Calculated properties

According to LC-ωPBE + transition-state theory with a kT/h prefactor, a Si DB with three O nearest neighbours near the Si(001)/SiO2 interface (model #3) (3.6 Å into the amorphous SiO2 from interface 2, total charge 0, reaction: Si• + HF → Si-F + H) (remark: one path at one site in one model; the released atom ends up bonded, not free; more than one step, with one saddle converged; not checked against measurements) has a decadic logarithm of the forward rate constant in 1/s, corrected for zero-point energy, at 125 °C of 1.4 and a decadic logarithm of the forward rate constant in 1/s, corrected for zero-point energy, at 400 °C of 6.3.